First-principles data

Sr2YW2N6 (I4/mmm, no. 139)
functional: r²SCAN
magnetic moment: 0.00 μB per atom

Ac2Se3 (Pnma, no. 62)
functional: r²SCAN
magnetic moment: 0.00 μB per atom

NaTa6C6 (I4/mmm)
functional: r²SCAN
magnetic moment: 0.00 μB per atom

anti-K2NiF4-type Ca4Bi2O
functional: r²SCAN+rVV10
magnetic moment: 0.00 μB per atom

IrGe2 (I4_1/acd, no. 142)
functional: r²SCAN
magnetic moment: 0.00 μB per atom

Ba2NiPt2 (P-3m1)
functional: r²SCAN
magnetic moment: 0.00 μB per atom

Cs13LiMgGe16 (P21/c)
functional: r²SCAN
magnetic moment: 0.00 μB per atom

SnAs2O7 (P2_1/c, no. 14)
functional: r²SCAN
magnetic moment: 0.00 μB per atom

Ti7Tl2B12 (P-6m2)
functional: r²SCAN
magnetic moment: 0.00 μB per atom

alpha-lead monoxide (P4/nmm, no. 129)
functional: optB86b-vdW
magnetic moment: 0.00 μB per atom

Mg8MoSn7Sb16 (P-4, no. 81)
functional: r²SCAN+rVV10
remark: the magnetic order is undecided
magnetic moment: 0.06 μB per atom

ordered Hf0.5Zr0.5OSe (P2_1, no. 4)
functional: r²SCAN
magnetic moment: 0.00 μB per atom

Mo3Ni11C2 (Cmmm, no. 65)
functional: r²SCAN
remark: the magnetic order is undecided
magnetic moment: 0.19 μB per atom

Ga2S3 (gallium sesquisulfide) (I4_1md, no. 109)
functional: r²SCAN
magnetic moment: 0.00 μB per atom

Rh3In3Bi4 (Im-3m)
functional: r²SCAN+rVV10
magnetic moment: 0.00 μB per atom

PbBi2O4 (I4/mmm, no. 139)
functional: optB86b-vdW
magnetic moment: 0.00 μB per atom

Tb2MgNi9Ga3B3 (R-3m, no. 166)
functional: r²SCAN
remark: 4f moments left out
magnetic moment: 0.00 μB per atom

CsTa3Mo6Si18N36 (P-6m2, no. 187)
functional: r²SCAN
magnetic moment: 0.00 μB per atom

Ru3Al2Si2 (I4/mmm, no. 139)
functional: r²SCAN
magnetic moment: 0.00 μB per atom

Al17P18H3 (R3m, no. 160)
functional: r²SCAN
magnetic moment: 0.00 μB per atom

(H3O)8HgSn3Cl24·32H2O (P-1, no. 2)
functional: r²SCAN+rVV10
remark: the magnetic order is undecided
magnetic moment: 0.01 μB per atom

ZrTa3C3As2 (P2/m, no. 10)
functional: r²SCAN
magnetic moment: 0.00 μB per atom

La2Mo3O12 (lanthanum(III) molybdate) (P-42_1m, no. 113)
functional: r²SCAN
magnetic moment: 0.00 μB per atom

BaLa6Al2ThN6 (Amm2)
functional: r²SCAN
remark: the magnetic order is undecided
magnetic moment: 0.06 μB per atom

TiMo2Au (P42/mmc)
functional: r²SCAN
magnetic moment: 0.00 μB per atom

Mg3ZnBeTe5 (P2_1, no. 4)
functional: r²SCAN+rVV10
magnetic moment: 0.00 μB per atom

RbNi3In4 (R-3m, no. 166)
functional: r²SCAN+rVV10
magnetic moment: 0.00 μB per atom

TiCuBi (P4/nmm, no. 129)
functional: r²SCAN
remark: the magnetic order is undecided
magnetic moment: 0.00 μB per atom

Ca5TeSe3S (R3m)
functional: HSE06+D3
magnetic moment: 0.00 μB per atom

AlZr3GeSiTe3 (Pmn2_1, no. 31)
functional: r²SCAN+rVV10
magnetic moment: 0.00 μB per atom

CaRh3Te6 (P-31m, no. 162)
functional: r²SCAN
magnetic moment: 0.00 μB per atom

CsHf6Te2Se2 (P-4m2, no. 115)
functional: r²SCAN+rVV10
magnetic moment: 0.00 μB per atom